Calculated properties

Crystal & Case & Theory & Remark & Result \\
\hline
the reaction SiH3OC(CF3)(CHC(CF3)(O))* → hfac* + SiH3* on Ir(111) & hfac: hexafluoroacetylacetonate & optB88-vdW//rev-vdW-DF2 & the same calculation in rev-vdW-DF2 missed its lab check; the path may rise further; it probably has a faster way to split; only an estimate, as no saddle converged; further bonds break past the saddle & activation energy from the adsorbed reactant 0.12 eV; transition-state energy relative to the gas-phase reactant -0.20 eV \\
MeOH adsorbed on Ge(111), with one H on each top Ge atom & not dissociated, surface concentration 0.80E14 cm-2 & ωB97M-V//r2SCAN+rVV10 & not checked against measurements & adsorption energy (negative if bound) -0.22 eV \\